At the GGA-PBEsol level, MnCo3 (space group P63/mmc) (-1% biaxial strain in the (0001) plane) shows a lattice parameter a of 4.815 Å, a unit-cell parameter c of 3.919 Å, a mass per unit volume of 9.780 g/cm³, an average distance from each atom to its closest neighbor of 2.398 Å, a minimum first-shell coordination distance d_min of Mn of 2.399 Å and a distance from Mn to its farthest first-shell neighbor of 2.408 Å.

According to r²SCAN, trigonal NiCo₂Mo₃Si₃ (space group P3m1) (uniaxial [1-100] strain of -2%) has a lattice parameter a of 3.751 Å, a unit-cell parameter c of 10.23 Å, a mass per unit volume of 7.193 g/cm³, an average distance from each atom to its closest neighbor of 2.326 Å, a minimum first-shell coordination distance d_min of Si of 2.255 Å and a distance from Si to its farthest first-shell neighbor of 2.841 Å.

According to GGA-PBEsol, cubic Fe₃CaO₄ (space group Pm-3m) (parallel spin alignment) has a lattice parameter a of 4.376 Å, a mass per unit volume of 5.384 g/cm³ and an average distance from each atom to its closest neighbor of 2.188 Å.

At the r²SCAN level, trigonal Co₆USc₃Ge₂ (space group P3m1) (under biaxial strain of +2% in the (0001) plane) shows a lattice parameter a of 5.148 Å, a unit-cell parameter c of 7.454 Å, a mass per unit volume of 8.460 g/cm³, an average distance from each atom to its closest neighbor of 2.489 Å, a minimum first-shell coordination distance d_min of Co of 2.367 Å and a distance from Co to its farthest first-shell neighbor of 2.982 Å.